Si, Tc substitutional, charge +1, spin 1, about Td symmetry, nucleus: Si with 3 Si at 2.36 Å and 1 Tc at 2.42 Å, 2.42 Å from the atom with the most spin, mean of 4 alike by PBEsol on HSE06 geometries (remark: not fully relaxed; another electronic state than HSE06's; not a gapped ground state in this method; the isotropic part lacks core polarization) => isotropic hyperfine interaction with the ²⁹Si nucleus 7.46 MHz, A_dip(²⁹Si) (A∥ = A_iso + 2A_dip) 0.45 MHz